Calculated properties

Hf4V (space group C2/m) / BEEF-vdW / N(E) within ~0.4 eV of EF 1.117 states/eV per atom / spin polarization around the Fermi energy -13.92 % / highest spin moment of any atom 1.485 μB
AgAuCu2Co2Sn2 (space group Pmmm, #47), SL with (m, n) = (2, 2) / DFT-PBEsol / N(E) within ~0.4 eV of EF 0.658 states/eV per atom / spin polarization around the Fermi energy -10.63 % / highest spin moment of any atom 0.308 μB
Hg4SrBiAs (mercury strontium bismuth arsenide) (space group R-3m, #166), SL with (m, n) = (2, 2) / DFT-HSE06 / N(E) within ~0.4 eV of EF 0.282 states/eV per atom
HfSnTe4 (hafnium tin telluride) (space group P3m1, #156), SL with (m, n) = (1, 1) / optB86b-vdW / N(E) within ~0.4 eV of EF 0.406 states/eV per atom
Ta-Fe compound Ta3Fe (space group Cmcm, #63) / DFT-r2SCAN / N(E) within ~0.4 eV of EF 0.711 states/eV per atom
TiVN2 (titanium vanadium nitride) (space group R-3m, #166), SL with (m, n) = (1, 1) / DFT (LDA) / N(E) within ~0.4 eV of EF 0.593 states/eV per atom
Cu-Pt-In-Pb compound Cu5Pt5InPb (space group Pmm2, #25), SL with (m, n) = (2, 2) / DFT-HSE06 / N(E) within ~0.4 eV of EF 0.310 states/eV per atom
Nb5V5Cr2 (space group Pmma), 2 + 2 superlattice / optPBE-vdW / N(E) within ~0.4 eV of EF 1.230 states/eV per atom